Relaxed structures from a DFT study of interstitial B at the metastable form of the coincidence interface of Si-terminated NiSi2(111) with N-terminated TiN(111)

They can include metastable forms and reference structures, such as a clean host or a free molecule. Learned potentials proposed many of the starting structures, and made any amorphous part.

A periodic cell (N48Ni36Si72Ti36), relaxed in r2SCAN with the first 45 atoms held:
192
Lattice="9.52 3.2978 0 -7.616 6.5957 0 -0.0978 -0.2688 24.8727" pbc="T T T"
Ti 0.23 1.734 19.207
Ti 2.212 3.739 19.192
Ti -0.53 4.455 19.18
Ti 3.134 1.023 19.334
Ti -2.58 2.3 19.33
Ti -3.425 4.989 19.309
Ti -6.394 5.539 19.324
Ti 4.136 5.991 19.331
Ti 1.374 6.605 19.339
Ti 7.956 2.834 19.395
Ti 5.018 3.283 19.395
Ti -1.523 7.114 19.366
N 4.733 1.567 20.428
N 1.815 2.122 20.371
N -0.968 2.896 20.363
N 6.617 3.94 20.432
N 1.079 4.915 20.362
N 0.097 7.712 20.428
N 0.018 0.171 20.532
N 3.673 4.339 20.528
N -1.768 5.422 20.497
N -3.869 3.402 20.581
N -4.79 5.954 20.581
N 2.978 7.175 20.591
Si -5.063 4.414 21.464
Si 0.92 1.249 21.676
Si -1.271 4.122 21.666
Si 2.285 4.577 21.665
Si 6.45 4.294 22.107
Si 0.495 7.688 22.103
Si -3.096 7.839 22.106
Ni -3.22 3.271 22.644
Ni -4.995 6.576 22.648
Ni 2.54 6.683 22.647
Ni 0.652 3.313 22.863
Ni 8.339 3.252 22.881
Ni 4.474 3.402 22.885
Ni -1.339 6.583 22.905
Si -1.232 2.18 23.397
Si 2.574 2.246 23.407
Si 0.606 5.511 23.41
Si 6.363 2.216 23.459
Si -3.17 5.428 23.485
Si 4.391 5.565 23.486
Si 2.633 8.836 23.491
Si -3.098 3.552 0.076
Si -4.934 6.835 0.08
Si 2.655 6.902 0.078
Si 0.751 3.563 0.2
Si 4.525 3.61 0.217
Si 8.419 3.563 0.214
Si -1.184 6.812 0.231
Ni 2.664 2.415 0.931
Ni -1.194 2.473 0.921
Ni 6.46 2.463 0.925
Ni 0.78 5.79 0.934
Ni -3.087 5.712 0.986
Ni 4.528 5.803 0.981
Ni 2.7 9.058 0.984
Si 0.737 1.369 1.688
Si 2.647 4.639 1.683
Si -1.142 4.658 1.684
Si 6.441 4.671 1.69
Si -3.057 7.93 1.701
Si 0.768 7.97 1.703
Si -4.969 4.656 1.777
Si -1.17 2.445 3.248
Si 2.657 2.422 3.257
Si 6.46 2.445 3.263
Si -3.082 5.722 3.291
Si 0.758 5.755 3.258
Si 4.545 5.761 3.284
Si 2.668 9.034 3.289
Ni 0.733 1.347 4.015
Ni -1.145 4.645 4.004
Ni 2.647 4.616 4.004
Ni 6.453 4.645 4.014
Ni -3.055 7.922 4.033
Ni 0.754 7.95 4.038
Ni -4.976 4.638 4.123
Si -3.048 3.537 4.818
Si 0.743 3.53 4.806
Si 4.559 3.532 4.793
Si 8.354 3.548 4.819
Si -4.979 6.849 4.839
Si -1.144 6.834 4.807
Si 2.637 6.807 4.834
Si 0.735 1.317 6.381
Si -4.98 4.618 6.44
Si -1.143 4.625 6.354
Si 2.647 4.591 6.362
Si 6.463 4.628 6.362
Si -3.047 7.919 6.376
Si 0.756 7.921 6.389
Ni -3.033 3.529 7.107
Ni 0.736 3.507 7.096
Ni 4.576 3.519 7.079
Ni 8.346 3.532 7.124
Ni -4.966 6.844 7.145
Ni -1.133 6.812 7.1
Ni 2.633 6.753 7.129
Si 6.457 2.408 7.933
Si -3.038 5.734 7.893
Si 4.576 5.701 7.922
Si 2.628 8.982 7.924
Si -1.146 2.404 8
Si 2.67 2.475 7.96
Si 0.71 5.667 7.998
Si 0.686 3.441 9.506
Si 4.628 3.52 9.532
Si -2.994 3.585 9.475
Si -1.214 6.809 9.538
Si -4.985 6.969 9.544
Si 8.325 3.458 9.595
Si 2.53 6.571 9.556
Ni -3.151 5.853 10.111
Ni 0.721 1.241 10.195
Ni 6.467 2.368 10.158
Ni 2.733 2.628 10.226
Ni 4.627 5.676 10.169
Ni 2.503 8.734 10.158
Ni -1.334 2.376 10.281
Ni 0.508 5.566 10.267
Si -4.939 4.61 10.519
Si -3.027 8.064 11.211
Si 6.476 4.367 11.286
Si 0.474 7.716 11.261
Si -0.568 4.568 12.098
Si 0.335 1.663 12.228
Si 2.327 3.772 12.154
Si -6.286 5.537 12.281
Si 4.231 6.102 12.282
N 4.716 1.624 12.988
N -0.805 2.837 12.984
N 6.639 3.962 13.037
N 1.017 4.816 13.023
N 0.14 7.715 13.027
N 0.152 0.102 13.106
N 1.824 2.289 13.13
N 3.681 4.524 13.065
N -1.755 5.394 13.077
N 2.995 7.208 13.092
N -4.878 6.04 13.223
N -3.923 3.259 13.259
Ti 6.366 2.197 14.133
Ti -3.132 6.542 14.084
Ti -2.291 3.807 14.237
Ti -1.351 1.101 14.304
Ti 3.564 2.697 14.326
Ti -0.275 6.134 14.292
Ti 5.403 4.877 14.365
Ti 2.486 5.567 14.421
Ti 1.549 8.292 14.351
Ti 1.658 0.614 14.476
Ti 0.633 3.339 14.47
Ti -5.035 4.436 14.489
N 7.911 2.779 15.529
N 5.092 3.263 15.545
N -0.641 4.432 15.548
N -3.44 4.965 15.545
N -1.572 7.162 15.465
N 3.254 1.091 15.555
N 0.294 1.667 15.578
N -2.556 2.196 15.555
N 2.255 3.861 15.569
N -6.354 5.536 15.624
N 4.104 6.044 15.622
N 1.266 6.661 15.581
Ti -1.905 5.504 16.745
Ti 0.012 0.031 16.819
Ti 4.783 1.637 16.789
Ti 1.921 2.22 16.81
Ti -0.96 2.751 16.789
Ti -3.818 3.29 16.819
Ti 6.639 3.851 16.818
Ti 3.811 4.413 16.82
Ti 0.967 4.996 16.8
Ti -4.711 6.053 16.822
Ti 2.849 7.198 16.848
Ti 0.033 7.732 16.801
N 1.584 0.552 18.034
N -1.326 1.124 18.049
N 3.534 2.701 18.047
N 0.635 3.317 17.967
N -2.224 3.886 18.015
N 2.567 5.51 18.037
N -0.281 6.113 18.032
N 6.356 2.21 18.109
N -5.066 4.414 18.076
N 5.387 4.932 18.083
N -3.129 6.603 18.069
N 1.576 8.29 18.088

A periodic cell (BN48Ni36Si72Ti36), relaxed in r2SCAN with the first 45 atoms held:
193
Lattice="9.52 3.2978 0 -7.616 6.5957 0 -0.0978 -0.2688 24.8727" pbc="T T T"
Ti 0.23 1.734 19.207
Ti 2.212 3.739 19.192
Ti -0.53 4.455 19.18
Ti 3.134 1.023 19.334
Ti -2.58 2.3 19.33
Ti -3.425 4.989 19.309
Ti -6.394 5.539 19.324
Ti 4.136 5.991 19.331
Ti 1.374 6.605 19.339
Ti 7.956 2.834 19.395
Ti 5.018 3.283 19.395
Ti -1.523 7.114 19.366
N 4.733 1.567 20.428
N 1.815 2.122 20.371
N -0.968 2.896 20.363
N 6.617 3.94 20.432
N 1.079 4.915 20.362
N 0.097 7.712 20.428
N 0.018 0.171 20.532
N 3.673 4.339 20.528
N -1.768 5.422 20.497
N -3.869 3.402 20.581
N -4.79 5.954 20.581
N 2.978 7.175 20.591
Si -5.063 4.414 21.464
Si 0.92 1.249 21.676
Si -1.271 4.122 21.666
Si 2.285 4.577 21.665
Si 6.45 4.294 22.107
Si 0.495 7.688 22.103
Si -3.096 7.839 22.106
Ni -3.22 3.271 22.644
Ni -4.995 6.576 22.648
Ni 2.54 6.683 22.647
Ni 0.652 3.313 22.863
Ni 8.339 3.252 22.881
Ni 4.474 3.402 22.885
Ni -1.339 6.583 22.905
Si -1.232 2.18 23.397
Si 2.574 2.246 23.407
Si 0.606 5.511 23.41
Si 6.363 2.216 23.459
Si -3.17 5.428 23.485
Si 4.391 5.565 23.486
Si 2.633 8.836 23.491
Si -3.101 3.567 0.076
Si -4.938 6.85 0.079
Si 2.654 6.919 0.079
Si 0.749 3.584 0.2
Si 4.523 3.628 0.217
Si 8.418 3.583 0.214
Si -1.187 6.833 0.231
Ni 2.662 2.432 0.929
Ni -1.197 2.495 0.919
Ni 6.458 2.488 0.925
Ni 0.777 5.814 0.933
Ni -3.09 5.732 0.983
Ni 4.527 5.821 0.984
Ni 2.697 9.075 0.991
Si 0.733 1.391 1.686
Si -1.145 4.682 1.681
Si 2.642 4.66 1.679
Si 6.44 4.695 1.696
Si -3.057 7.951 1.7
Si 0.761 7.994 1.71
Si -4.969 4.677 1.777
Si -1.174 2.483 3.246
Si 2.652 2.452 3.252
Si 6.455 2.486 3.263
Si -3.085 5.757 3.286
Si 0.75 5.794 3.255
Si 4.54 5.792 3.286
Si 2.663 9.066 3.295
Ni 0.723 1.385 4.01
Ni 2.634 4.646 3.997
Ni -1.148 4.686 4
Ni 6.452 4.689 4.028
Ni -3.053 7.957 4.03
Ni -4.973 4.671 4.126
Ni 0.739 7.989 4.052
Si -3.044 3.583 4.831
Si 0.73 3.569 4.81
Si 4.552 3.571 4.782
Si 8.35 3.59 4.83
Si 2.63 6.842 4.817
Si -4.986 6.891 4.82
Si -1.154 6.868 4.825
Si 2.63 4.635 6.346
Si 0.713 1.378 6.373
Si -4.991 4.667 6.436
Si -1.153 4.679 6.351
Si 6.455 4.686 6.374
Si -3.063 7.972 6.369
Si 0.732 7.972 6.397
Ni -3.033 3.595 7.139
Ni 0.712 3.565 7.11
Ni 4.559 3.57 7.064
Ni 8.336 3.59 7.144
Ni 2.616 6.8 7.107
Ni -4.998 6.904 7.116
Ni -1.154 6.856 7.14
Si 6.438 2.476 7.933
Si 4.553 5.739 7.892
Si -3.088 5.823 7.907
Si 2.619 9.021 7.893
Si 2.654 2.545 7.951
Si 0.71 5.723 7.994
Si -1.138 2.447 8.057
Si 0.676 3.553 9.536
Si 4.595 3.598 9.526
Si -3.01 3.661 9.46
Si 2.548 6.646 9.515
Si -1.223 6.875 9.54
Si -5.067 7.063 9.483
Si 8.291 3.543 9.621
Ni 2.525 8.83 10.134
Ni 0.652 1.35 10.203
Ni 6.429 2.417 10.165
Ni 2.698 2.7 10.227
Ni 4.676 5.756 10.158
Ni -3.211 5.974 10.196
Ni 0.568 5.703 10.265
Ni -1.356 2.563 10.393
Si -4.973 4.654 10.464
Si 4.545 1.591 11.245
Si -1.401 4.856 11.174
Si 0.485 7.822 11.246
Si 6.482 4.391 11.318
Si 2.23 3.849 12.172
B -3.511 5.726 12.186
Si 0.257 1.708 12.263
Si -6.329 5.526 12.258
Si 4.22 6.09 12.276
N -2.169 5.353 12.797
N 4.706 1.657 13.027
N 3.679 4.528 13.041
N -4.724 5.979 13.037
N 0.126 7.729 13
N 0.2 0.082 13.1
N 1.799 2.305 13.098
N 6.637 3.937 13.053
N 1.06 4.872 13.113
N 3.013 7.23 13.08
N -0.872 2.661 13.218
N -3.936 3.232 13.264
Ti 6.353 2.184 14.134
Ti -2.251 3.768 14.218
Ti -0.253 6.077 14.154
Ti -1.353 1.065 14.34
Ti 3.542 2.722 14.325
Ti -3.129 6.661 14.326
Ti 0.594 3.367 14.402
Ti 5.406 4.881 14.37
Ti 2.489 5.547 14.42
Ti 1.544 8.266 14.353
Ti 1.658 0.634 14.466
Ti -5.029 4.406 14.514
N 7.917 2.748 15.547
N -0.666 4.44 15.498
N 1.24 6.642 15.544
N -1.545 7.159 15.48
N 3.242 1.108 15.587
N 0.324 1.654 15.583
N -2.556 2.184 15.558
N 5.089 3.263 15.555
N 2.244 3.865 15.57
N -3.436 4.951 15.559
N -6.34 5.536 15.599
N 4.115 6.044 15.624
Ti 0.032 -0.002 16.823
Ti 4.778 1.645 16.802
Ti 1.946 2.212 16.8
Ti -0.954 2.744 16.776
Ti -3.811 3.29 16.825
Ti 6.652 3.841 16.83
Ti 3.818 4.434 16.832
Ti 0.944 4.993 16.769
Ti -1.905 5.493 16.754
Ti -4.719 6.053 16.826
Ti 2.858 7.197 16.84
Ti 0.008 7.717 16.788
N 1.585 0.553 18.036
N -1.317 1.116 18.046
N 0.64 3.313 17.959
N -2.212 3.881 18.016
N 2.559 5.509 18.032
N -0.285 6.103 18.033
N 6.355 2.206 18.116
N 3.533 2.711 18.051
N -5.069 4.412 18.073
N 5.393 4.933 18.084
N -3.129 6.603 18.068
N 1.571 8.278 18.082

A periodic cell (BN48Ni36Si72Ti36), relaxed in r2SCAN with the first 45 atoms held:
193
Lattice="9.52 3.2978 0 -7.616 6.5957 0 -0.0978 -0.2688 24.8727" pbc="T T T"
Ti 0.23 1.734 19.207
Ti 2.212 3.739 19.192
Ti -0.53 4.455 19.18
Ti 3.134 1.023 19.334
Ti -2.58 2.3 19.33
Ti -3.425 4.989 19.309
Ti -6.394 5.539 19.324
Ti 4.136 5.991 19.331
Ti 1.374 6.605 19.339
Ti 7.956 2.834 19.395
Ti 5.018 3.283 19.395
Ti -1.523 7.114 19.366
N 4.733 1.567 20.428
N 1.815 2.122 20.371
N -0.968 2.896 20.363
N 6.617 3.94 20.432
N 1.079 4.915 20.362
N 0.097 7.712 20.428
N 0.018 0.171 20.532
N 3.673 4.339 20.528
N -1.768 5.422 20.497
N -3.869 3.402 20.581
N -4.79 5.954 20.581
N 2.978 7.175 20.591
Si -5.063 4.414 21.464
Si 0.92 1.249 21.676
Si -1.271 4.122 21.666
Si 2.285 4.577 21.665
Si 6.45 4.294 22.107
Si 0.495 7.688 22.103
Si -3.096 7.839 22.106
Ni -3.22 3.271 22.644
Ni -4.995 6.576 22.648
Ni 2.54 6.683 22.647
Ni 0.652 3.313 22.863
Ni 8.339 3.252 22.881
Ni 4.474 3.402 22.885
Ni -1.339 6.583 22.905
Si -1.232 2.18 23.397
Si 2.574 2.246 23.407
Si 0.606 5.511 23.41
Si 6.363 2.216 23.459
Si -3.17 5.428 23.485
Si 4.391 5.565 23.486
Si 2.633 8.836 23.491
Si -3.095 3.604 0.069
Si -4.935 6.888 0.072
Si 2.659 6.956 0.074
Si 0.754 3.629 0.194
Si 8.419 3.626 0.207
Si 4.526 3.673 0.211
Si -1.183 6.877 0.225
Ni -1.191 2.542 0.907
Ni 2.666 2.478 0.919
Ni 6.457 2.534 0.912
Ni 0.78 5.863 0.923
Ni -3.085 5.779 0.973
Ni 4.536 5.872 0.969
Ni 2.7 9.123 0.974
Si 0.738 1.441 1.667
Si -1.14 4.733 1.667
Si 2.65 4.714 1.655
Si 6.445 4.746 1.676
Si -3.056 8.002 1.687
Si 0.764 8.049 1.686
Si -4.966 4.734 1.757
Si 2.657 2.538 3.234
Si -1.168 2.568 3.226
Si 6.456 2.565 3.242
Si 0.759 5.88 3.237
Si -3.078 5.841 3.269
Si 4.554 5.881 3.265
Si 2.67 9.152 3.268
Ni 0.729 1.472 3.981
Ni 2.654 4.742 3.961
Ni -1.139 4.775 3.983
Ni 6.462 4.77 3.999
Ni -3.054 8.041 4.018
Ni 0.744 8.085 4.014
Ni -4.968 4.765 4.096
Si -3.04 3.673 4.787
Si 0.752 3.665 4.76
Si 4.561 3.664 4.75
Si 8.361 3.684 4.798
Si 2.631 6.945 4.775
Si -4.988 6.983 4.802
Si -1.143 6.967 4.789
Si 0.732 1.503 6.334
Si -1.138 4.802 6.326
Si 2.657 4.769 6.299
Si 6.471 4.802 6.337
Si -3.058 8.087 6.348
Si -4.983 4.795 6.4
Si 0.742 8.105 6.353
Ni 0.761 3.703 7.041
Ni 4.577 3.694 7.03
Ni -3.027 3.704 7.08
Ni 8.356 3.724 7.113
Ni 2.61 6.94 7.054
Ni -4.999 7.023 7.101
Ni -1.135 6.99 7.095
Si -3.067 5.945 7.835
Si 4.542 5.89 7.798
Si -1.093 2.621 7.95
Si 6.455 2.602 7.88
Si 2.671 2.661 7.915
Si 2.629 9.138 7.907
Si 0.718 5.863 7.955
Si 0.792 3.743 9.443
Si 4.57 3.765 9.444
Si -3.03 3.863 9.414
Si 8.344 3.75 9.514
Si 2.5 6.855 9.472
Si -1.234 7.087 9.522
Si -5.067 7.207 9.505
Ni 4.563 5.985 10.033
Ni 6.461 2.659 10.121
Ni -3.183 6.126 10.068
Ni 0.652 1.533 10.177
Ni 2.732 2.837 10.193
Ni -1.219 2.944 10.221
Ni 0.516 5.868 10.225
Ni 2.482 8.99 10.171
Si -4.963 4.874 10.474
Si 6.467 4.897 10.697
Si 4.574 1.69 11.202
Si -1.504 5.13 11.27
Si 0.451 7.964 11.263
Si 0.224 1.639 12.244
Si 2.218 3.815 12.175
Si 4.224 6.035 12.215
Si -6.293 5.527 12.315
B 6.909 5.308 12.665
N 4.714 1.659 12.983
N 3.697 4.501 13.029
N -1.84 5.39 12.999
N 0.135 7.751 13.015
N 0.145 0.055 13.129
N 1.723 2.285 13.093
N -1.111 2.52 13.079
N 1.067 4.843 13.106
N 5.756 6.354 13.112
N 3.069 7.18 13.057
N -4.863 6.015 13.227
N 6.676 3.949 13.303
Ti 6.359 2.211 14.147
Ti -0.258 6.047 14.109
Ti -3.172 6.587 14.112
Ti 3.532 2.699 14.326
Ti -2.206 3.877 14.293
Ti 0.588 3.348 14.424
Ti 2.502 5.54 14.403
Ti 1.55 8.249 14.378
Ti 1.654 0.611 14.463
Ti -1.282 1.023 14.495
Ti -5.006 4.406 14.488
Ti 5.358 4.861 14.481
N -1.561 7.146 15.432
N -0.65 4.445 15.52
N 1.254 6.623 15.549
N 3.249 1.082 15.555
N 0.313 1.656 15.61
N -2.562 2.185 15.617
N 7.91 2.712 15.599
N 5.075 3.231 15.584
N 2.225 3.845 15.555
N -3.436 4.961 15.552
N -6.326 5.502 15.614
N 4.118 6.038 15.627
Ti -1.903 5.497 16.73
Ti 0.026 -0.012 16.848
Ti 4.765 1.628 16.794
Ti 1.92 2.19 16.802
Ti -0.96 2.749 16.808
Ti 3.807 4.41 16.837
Ti 0.942 4.982 16.762
Ti -4.702 6.045 16.809
Ti 2.875 7.158 16.848
Ti 0.038 7.704 16.803
Ti -3.825 3.288 16.852
Ti 6.64 3.814 16.873
N 1.595 0.542 18.041
N 3.529 2.694 18.049
N 0.64 3.315 17.968
N -2.219 3.886 18.02
N 2.55 5.499 18.038
N -0.283 6.094 18.032
N -1.316 1.11 18.06
N 6.353 2.187 18.121
N -5.067 4.412 18.081
N 5.381 4.925 18.093
N -3.129 6.597 18.068
N 1.58 8.267 18.09

A slab (BN48Ni36Si72Ti36), relaxed in r2SCAN with the first 45 atoms held:
193
Lattice="9.52 3.2978 0 -7.616 6.5957 0 0 0 37.06" pbc="T T F"
Ti 0.23 1.734 12.432
Ti 2.212 3.739 12.417
Ti -0.53 4.455 12.404
Ti -3.425 4.989 12.533
Ti -6.394 5.539 12.548
Ti -2.58 2.3 12.554
Ti 7.956 2.834 12.62
Ti 5.018 3.283 12.619
Ti 4.136 5.991 12.556
Ti 1.374 6.605 12.563
Ti -1.523 7.114 12.591
Ti -4.482 7.619 12.559
N 1.815 2.122 13.595
N -0.968 2.896 13.588
N 1.079 4.915 13.586
N 6.617 3.94 13.657
N -1.768 5.422 13.721
N 0.097 7.712 13.653
N -2.883 8.163 13.653
N 0.018 0.171 13.757
N -3.869 3.402 13.806
N 3.673 4.339 13.753
N -4.79 5.954 13.805
N 2.978 7.175 13.816
Si -5.063 4.414 14.689
Si 0.92 1.249 14.901
Si -1.271 4.122 14.89
Si 2.285 4.577 14.89
Si 6.45 4.294 15.331
Si 0.495 7.688 15.328
Si -3.096 7.839 15.33
Ni -3.22 3.271 15.869
Ni -4.995 6.576 15.873
Ni 2.54 6.683 15.871
Ni 0.652 3.313 16.087
Ni 8.339 3.252 16.106
Ni 4.474 3.402 16.109
Ni -1.339 6.583 16.13
Si -1.232 2.18 16.622
Si 2.574 2.246 16.631
Si 0.606 5.511 16.635
Si 6.363 2.216 16.683
Si -3.17 5.428 16.709
Si 4.391 5.565 16.71
Si 2.633 8.836 16.715
B 7.933 2.753 6.139
N 9.302 3.23 6.446
N 6.839 3.699 6.449
N 1.885 2.181 6.482
N 3.851 4.386 6.494
N 0.961 5 6.482
N -1.885 5.543 6.492
N -4.792 6.046 6.497
N 5.733 6.574 6.494
N 0.048 7.929 6.459
N 4.783 1.658 6.575
N -0.955 2.747 6.552
N 2.859 7.164 6.568
Ti 1.529 0.541 7.25
Ti 0.647 3.349 7.323
Ti -2.204 3.9 7.343
Ti 5.455 4.913 7.255
Ti 2.58 5.475 7.347
Ti -0.304 6.111 7.261
Ti 3.461 2.742 7.352
Ti -5.039 4.376 7.357
Ti -3.214 6.596 7.356
Ti -1.244 1.239 7.577
Ti 6.229 2.163 7.603
Ti 1.692 8.163 7.577
N 0.319 1.645 8.805
N 5.086 3.299 8.849
N 2.236 3.849 8.793
N -0.62 4.448 8.789
N -3.483 4.956 8.827
N -6.35 5.509 8.849
N 6.967 5.498 8.826
N 4.151 6.033 8.837
N 1.281 6.623 8.833
N -1.561 7.16 8.847
N -4.454 7.677 8.819
N 7.929 2.768 8.957
Ti 1.894 2.188 9.984
Ti -0.951 2.799 10.02
Ti -3.802 3.296 10.031
Ti 3.828 4.401 10.018
Ti 0.969 4.98 9.984
Ti -1.896 5.526 10.008
Ti -4.761 6.04 10.036
Ti -0.004 0.006 10.079
Ti 6.653 3.86 10.122
Ti 2.895 7.148 10.082
Ti 0.028 7.731 10.123
Ti -2.88 8.221 10.096
N 0.65 3.312 11.181
N -2.222 3.885 11.24
N 2.565 5.492 11.248
N 1.585 0.55 11.255
N -1.312 1.138 11.283
N 3.504 2.709 11.268
N -5.062 4.405 11.297
N 5.379 4.949 11.304
N -0.271 6.088 11.265
N -3.154 6.592 11.292
N 1.598 8.27 11.316
N 6.344 2.211 11.357
Si -3.193 3.296 18.177
Si -5.032 6.574 18.179
Si 2.564 6.647 18.179
Si 0.655 3.308 18.302
Si 8.322 3.316 18.314
Si 4.426 3.356 18.316
Si -1.276 6.561 18.33
Ni -1.291 2.226 19.032
Ni 2.566 2.156 19.029
Ni 6.361 2.218 19.013
Ni 0.685 5.54 19.03
Ni -3.181 5.464 19.08
Ni 4.434 5.55 19.083
Ni 2.594 8.806 19.088
Si 0.639 1.118 19.797
Si -1.239 4.415 19.791
Si 2.55 4.387 19.777
Si 6.343 4.42 19.8
Si -3.149 7.681 19.803
Si 0.659 7.722 19.805
Si -5.065 4.413 19.864
Si -1.266 2.215 21.363
Si 2.567 2.172 21.357
Si 6.359 2.218 21.356
Si -3.171 5.489 21.384
Si 0.665 5.522 21.353
Si 4.45 5.524 21.387
Si 2.563 8.8 21.393
Ni 0.637 1.109 22.139
Ni -1.234 4.426 22.119
Ni 2.553 4.368 22.094
Ni 6.353 4.415 22.14
Ni -3.135 7.686 22.14
Ni 0.631 7.72 22.146
Ni -5.071 4.414 22.205
Si -3.142 3.323 22.912
Si 0.643 3.304 22.904
Si 4.459 3.29 22.908
Si 8.253 3.316 22.932
Si -5.058 6.625 22.938
Si 2.531 6.578 22.874
Si -1.248 6.603 22.964
Si 2.548 4.364 24.438
Si 0.644 1.102 24.495
Si -5.076 4.425 24.512
Si -1.253 4.422 24.472
Si 6.365 4.414 24.483
Si -3.133 7.697 24.495
Si 0.624 7.714 24.491
Ni 2.504 6.547 25.144
Ni -3.143 3.339 25.206
Ni 0.637 3.296 25.213
Ni 4.468 3.295 25.212
Ni 8.254 3.32 25.261
Ni -5.045 6.644 25.253
Ni -1.246 6.595 25.309
Si 4.446 5.518 25.921
Si 2.557 8.768 25.918
Si -1.289 2.207 26.055
Si 2.572 2.227 26.081
Si 6.373 2.218 26.089
Si -3.178 5.532 26.116
Si 0.637 5.481 26.095
Si 0.595 3.232 27.497
Si 2.474 6.523 27.53
Si -3.188 3.383 27.585
Si 4.497 3.356 27.596
Si -1.257 6.609 27.719
Si -5.118 6.738 27.74
Si 8.346 3.344 27.771
Ni 4.437 5.591 28.113
Ni 2.611 8.64 28.098
Ni -1.382 2.293 28.32
Ni 6.391 2.238 28.364
Ni 2.619 2.392 28.362
Ni 0.638 5.425 28.422
Ni -3.222 5.559 28.415
Ni 0.643 1.053 28.901
Si -1.358 4.443 29.136
Si -3.16 7.784 29.09
Si 6.254 4.488 29.154
Si 0.714 7.716 29.187
Si 2.686 4.552 29.284
Si 4.449 7.687 29.326
Si 0.668 3.116 29.958
Si 2.48 9.059 30.336
Si 4.5 5.542 30.544
